DFT results

AMSET without the carriers' screening of phonons (r2SCAN's bands fitted to HSE06's, with spin-orbit coupling) predicts that Zn3BeTe4 [I-42m] (temperature: 900, bands: hse06, carriers: electrons, doping: 19) has a Fröhlich scattering fraction for electrons in the impurity-free crystal at 900 K of 82 %, an electron POP scattering rate at 900 K (undoped crystal) of 112.5 per ps, an AMSET n-type conductivity at 900 K for n = 10¹⁹ cm⁻³ of 42 S/cm and an AMSET thermopower at n = 10¹⁹ cm⁻³ and T = 900 K of -489 μV K⁻¹.
DFT-r2SCAN predicts that MnI2·2H2O [C2/m] (remark: the magnetic order is undecided) has a maximum local magnetic moment of 4.13 μB, a magnetization of 0.36 T and an energy advantage of parallel spin alignment over the best alternative arrangement of -2 meV per magnetic atom.
DFT-r2SCAN gives an OsGa(221) slab [Pm-3m] a specific surface energy of 1.94 J/m2.
r2SCAN with the coupling to phonons gives C15 CaAl2 an electronic heat capacity coefficient γ_el (r2SCAN functional) of 3.85 mJ/(mol K²).
phonons alone in r2SCAN, at 300 K predicts that Sc4AsS4 [I4/m] has a conduction-electron mean free path at 300 K calculated with r2SCAN plus any correction for spin-orbit interaction of 8.5 nm and a ρ_ph(300 K) from r2SCAN with any SOC correction of 36.74 μΩ cm.
Eliashberg theory (on r2SCAN's linear response, with PBEsol's spin-orbit correction) predicts that SrPd4Sb2 [P4_2/mnm] has a Sommerfeld constant from r2SCAN with any spin-orbit coupling correction included of 9.96 mJ/(mol K²), an anisotropic Eliashberg T_c (r2SCAN, with any spin-orbit correction) of 0.1 K, an electron-phonon coupling constant λ of 0.36, an isotropic Eliashberg T_c of 0.0 K, an electron–phonon coupling constant times mean square phonon energy (r2SCAN, including any spin–orbit correction) of 54 meV² and an ω_log (r2SCAN, with any SOC correction) of 10.3 meV.
r2SCAN+rVV10 gives an ordered ZnTe0.8Se0.2(100) slab [Imm2] a specific surface energy of 0.45 J/m2.
r2SCAN+rVV10 gives CdBeSe2 [Pna2_1] a mean atomic volume of 22.0 Å³ per atom.
Boltzmann equation in the hybrid HSE06, with Ga's mass set to 114.8 gives LuGaO3 [P6_3cm] (temperature: 300, mass of: Ga, mass: 114.8) a proportion of lattice thermal conductivity due to interband phonon tunnelling at 300 K (Boltzmann transport, HSE06, modified mass for one element) of 5.00 %, a 4ph share of the total scattering rate of heat-carrying phonons at 300 K (HSE06 phonon BTE, mass substitution on one element) of 3.0 %, a MFP above which phonons carry half of the heat at 300 K (HSE06 Boltzmann transport, mass of one element altered) of 133.1 nm, a lattice thermal conductivity along the a axis at 300 K from the Boltzmann transport equation using HSE06, with the mass of one element altered of 12.06 W/(m K), a BTE-calculated LTC along the b axis at 300 K using the HSE06 hybrid functional with one element assigned a different mass of 12.06 W/(m K) and a lattice thermal conductivity along the c axis at 300 K (BTE, HSE06) with the atomic mass of one element altered of 15.44 W/(m K).
Boltzmann equation in r2SCAN, with Sn's mass set to 72.6 gives ZnSnAsP [I2_12_12_1] (temperature: 300, mass of: Sn, mass: 72.6) an off-diagonal share of the phonon thermal conductivity at 300 K from r2SCAN Boltzmann transport with one atomic species assigned a different mass of 0.56 %, a 4-phonon to total scattering rate ratio τ_4ph⁻¹/τ_tot⁻¹ for heat-carrying modes with one element's mass rescaled (phonon BTE, r2SCAN, 300 K) of 9.4 %, a κ-weighted median phonon MFP at 300 K with mass substitution on one element (Boltzmann transport, r2SCAN meta-GGA) of 278.5 nm, a BTE-calculated LTC along the a axis at 300 K using r2SCAN with one element assigned a different mass of 19.82 W/(m K), a phonon thermal conductivity along the b axis at T = 300 K from r²SCAN Boltzmann transport calculations with the mass of one atomic species modified of 21.19 W/(m K) and a κ_ph ∥ c (300 K, phonon BTE, DFT-r2SCAN, modified mass for one element) of 18.29 W/(m K).
DFT-r2SCAN gives LaZnSbO [P4/nmm] (remark: without spin-orbit coupling) a calculated bandgap of 0.19 eV.
r2SCAN+rVV10 gives ZrCu2Zn3 [P6/mmm] a net spin moment of 0.00 Bohr magnetons per atom.